[optB88-vdW//r2SCAN+rVV10] amorphous TiO2 surface with an OH density of 4.1 nm⁻², reaction O-H* + RuCp2 → O-Ru(C5H5)* + CpH (RuCp2 = bis(cyclopentadienyl)ruthenium), 1.46 nm² supercell (remark: not checked against measurements; one patch of a glass that a learned potential made): reaction energy to the adsorbed products, relative to the separated reactants = 0.19 eV, reaction energy from the separated reactants to the separated products = 0.71 eV, desorption energy of the gaseous by-product = 0.53 eV
[RPBE//rev-vdW-DF2] CHOH* → CH* + OH* on Al/Co-terminated CoAl(110) (remark: not checked against measurements): ΔE_r (each adsorbed species calculated separately) = -1.05 eV
[optB88-vdW//rev-vdW-DF2] Mo(C2H5)F3* → MoF3* + C2H5* on Mo(110) (remark: this method puts whole depositions too far uphill): ΔE_r (each adsorbed species calculated separately) = -0.23 eV
[RPBE//rev-vdW-DF2] reaction Rh(acac)* + H* → Rh* + Hacac* on Al/Rh-terminated RhAl(110), Hacac: acetylacetone (enol), acac: acetylacetonate (remark: this method puts whole depositions too far uphill): ΔE_r (each adsorbed species calculated separately) = 0.86 eV
[ωB97M-V//r2SCAN+rVV10] amorphous MoO3 surface bearing 4.1 OH groups per square nanometer, a model of the native oxide on Mo metal, reaction O-H* + MoO2Cl2 → O-MoO2Cl* + HCl at a full inhibitor layer of butylphosphonic acid (bound by BuPO3H2 + OH* → PC4H10O3* + H2O; 3.4 per nm²), less one molecule per cell,, 1.46 nm² supercell (remark: not checked against measurements; one patch of a glass that a learned potential made; the reference layer relaxed to a lower form): reaction energy from the separated reactants to the separated products = 0.16 eV
[r2SCAN+rVV10//rev-vdW-DF2] surface reaction SiCl2I_ads → SiCl2_ads + I_ads on C54-type TiSi2(131) terminated by both Si and Ti atoms (axis convention a < b < c) (remark: not checked against measurements): ΔE_r (each adsorbed species calculated separately) = -1.18 eV
[RPBE//rev-vdW-DF2] surface reaction Ta(N(CH3)2)(NH3)(ads) → Ta(NH3)(ads) + N(CH3)2(ads) on N-terminated ε-TaN(10-11) (remark: this method puts whole depositions too far uphill): ΔE_r (each adsorbed species calculated separately) = 0.18 eV
[r2SCAN+rVV10//rev-vdW-DF2] reaction Ni(CH2CHCH2)(Cp)* → Ni(CH2CHCH)(Cp)* + H* on Ni-terminated δ-Ni2Si(100) (axes b < a < c) (remark: this method puts whole depositions too far uphill): ΔE_r (each adsorbed species calculated separately) = 0.12 eV
[r2SCAN+rVV10//rev-vdW-DF2] EtCpH* → EtCp* + H* on the Ru(0001) surface, EtCpH: 1-ethylcyclopentadiene (remark: not checked against measurements): ΔE_r (each adsorbed species calculated separately) = -0.80 eV
[optB88-vdW//rev-vdW-DF2] reaction IrF* + H* → Ir* + HF* on Ir(111) (remark: this method puts whole depositions too far uphill): ΔE_r (each adsorbed species calculated separately) = 1.44 eV
[rev-vdW-DF2//r2SCAN+rVV10] amorphous Ta2O5 surface with an OH density of 4.7 nm⁻², reaction O-H* + Hf(NMe2)4 → O-Hf(NMe2)3* + HNMe2 (Hf(NMe2)4 = tetrakis(dimethylamido)hafnium) at a full inhibitor layer of ethanol (bound by EtOH + OH* → C2H5O* + H2O; 4.7 per nm²), less one molecule per cell,, 1.27 nm² supercell (remark: not checked against measurements; one patch of a glass that a learned potential made; the slab has a lower form): reaction energy to the adsorbed products, relative to the separated reactants = -1.71 eV, reaction energy from the separated reactants to the separated products = -1.59 eV
[ωB97M-V//r2SCAN+rVV10] hydroxylated α-Al2O3 substrate, (0001) face, bridging OH site density 15.3 nm⁻², reaction O-H* + O-BCl2* → (O)2BCl* + HCl (later ligand exchange; following O-H* + BCl3 → O-BCl2* + HCl; the grafted B is bonded to one O of the surface), 1.37 nm² surface cell (remark: not checked against measurements): net reaction energy to the desorbed, separated products = 0.19 eV, reaction energy ΔE before by-product desorption, products adsorbed = -0.33 eV, desorption energy of the gaseous product = 0.52 eV
[r2SCAN+rVV10//rev-vdW-DF2] surface step NH2* + O* ⟶ NH* + OH* on Al3Ti(110) terminated by Al (remark: not checked against measurements): ΔE_r (each adsorbed species calculated separately) = 0.58 eV
[RPBE//rev-vdW-DF2] the reaction CH2N* → HCN* + H* on Ni(111) (remark: not checked against measurements): ΔE_r (each adsorbed species calculated separately) = 0.04 eV
[r2SCAN+rVV10] otherwise H-saturated Si(001)(2×1), reaction AsH2* + H* → AsH* + H2(g) (elimination from an adsorbed fragment; the group's H leaves with the other site's H) at neighbouring atoms of two dimers in one row (Si-AsH2 and Si-H), 2.36 nm² surface cell (remark: not checked against measurements): E_rxn to the isolated products, best site sampled = 1.25 eV
[optB88-vdW//rev-vdW-DF2] dissociation of adsorbed CH3CCHCCH into adsorbed CH2CCHCCH and H on the Co/Si-terminated CoSi(100) surface (remark: not checked against measurements): ΔE_r (each adsorbed species calculated separately) = 0.54 eV